Calculated properties

| compound | case | functional | remark | result |
|---|---|---|---|---|
| reaction H₂O* + Cl* → HCl* + OH* on the Cu(111) surface | - | harmonic transition-state theory on RPBE//rev-vdW-DF2 | - | log10 of the forward rate constant in s⁻¹ (200 °C, per site at unit coverages) 1.9; log10 of the forward rate constant in s⁻¹ (300 °C, per site at unit coverages) 3.7; log10 of the forward rate constant in s⁻¹ (400 °C, per site at unit coverages) 5.1; log10 of the backward rate constant in s⁻¹ (300 °C, per site at unit coverages) 12.0 |
| (100) AgCl | reaction Ag* + SMe2(g) → Ag(SMe2)* at a top Ag atom (originally bonded to 4 Cl), A = 1.81 nm² per surface cell | r2SCAN+rVV10 | not checked against measurements; the whole slab distorted, so it may not be the real surface | reaction energy of the ligand's uptake -0.94 eV |
| α-cristobalite SiO2(101) with 4.9 single silanols per nm² | reaction O-MoCl4* + MeOH → O-MoCl3(OMe)* + HCl (co-reactant's ligand exchange; following O-H* + MoCl5 → O-MoCl4* + HCl; the grafted Mo is bonded to one O of the surface), 1.63 nm² cell | rev-vdW-DF2//r2SCAN+rVV10 | r2SCAN+rVV10 missed its lab check on barriers; the saddle may be that of another motion | activation barrier (from the adsorbed state) 0.67 eV; transition-state energy (relative to the separated reactants) -0.39 eV; reverse barrier (from the adsorbed products) 0.06 eV; overall barrier (largest rise from any state to a later one, desorption included) 1.16 eV |
| F/Si(100)-(2×1) (two F per dimer, one on each atom) | one impact of a neutral 25 eV Ar atom, incident along the normal, on a line that passes 1.28 Å from F 1.5 Å above the top and 1.26 Å from Si at the top, slab at 0 K, depths below the host's highest atom, negative above it | r2SCAN molecular dynamics | one trajectory, not a mean | depth of the projectile (at 33.6 fs) -1.32 Å; depth of the projectile (at 41.8 fs) -0.73 Å; depth of the projectile (at 80.9 fs) 0.07 Å; depth of the projectile (at 140 fs) -1.05 Å; depth of the projectile (at 161 fs) -1.59 Å; depth of the projectile (at 203 fs) -2.67 Å |
| InGaZnO₄ (amorphous, low density, 5.24 g/cm³) | O atom (bonded to 1 In, 1 Ga and 1 Zn; to 2 In, 1 Ga and 1 Zn without the defect; 2.74 Å from the defect) at an O vacancy holding one H (charge +1; as H on metal; the missing O was bonded to 1 In, 2 Ga and 1 Zn; nearest metals Ga at 2.0 Å, Ga at 2.0 Å, Zn at 2.1 Å, In at 2.4 Å and Zn at 3.7 Å) | DFT (r2SCAN) | such values missed their lab check; a learned potential made the glass; the structure isn't a minimum in HSE06 | quadrupole coupling C_Q of ¹⁷O 4.49 MHz; field-gradient asymmetry η 0.47 |
| Na–Rb pair (neutral atoms, isolated) | lowest electronic state identified | scalar-relativistic r2SCAN | - | energy of the next electron configuration found above the lowest (0.5 Å apart) 0.77 eV; energy of the next electron configuration found above the lowest (0.6 Å apart) 0.67 eV; energy of the next electron configuration found above the lowest (0.7 Å apart) 0.58 eV; energy of the next electron configuration found above the lowest (0.8 Å apart) 0.01 eV; energy of the next electron configuration found above the lowest (0.9 Å apart) 0.42 eV; energy of the next electron configuration found above the lowest (1 Å apart) 0.67 eV |
| HfF4(100) | ligand transfer F* + GeCl4 → Cl* + GeFCl3, which hands Cl to a top Hf atom (originally bonded to 6 F), 1.52 nm² cell | r2SCAN+rVV10 | - | zero-point correction to the activation barrier (from the adsorbed state) 0.00 eV; zero-point correction to the transition-state energy (relative to the separated reactants) 0.02 eV; zero-point correction to the adsorption energy before reaction 0.03 eV; zero-point correction to the reaction energy (from the separated reactants to the separated products) 0.00 eV |
| an O vacancy near the interface of amorphous Al2O3 on amorphous SiO2 | 5.9 Å into the amorphous SiO2 from interface 1, at a site bonded to 2 Si | hybrid DFT (HSE06) | one site in one model; this method missed its lab check | isotropic Si-29 hyperfine coupling of the atom with the most spin (charge state +1) -1049.4 MHz |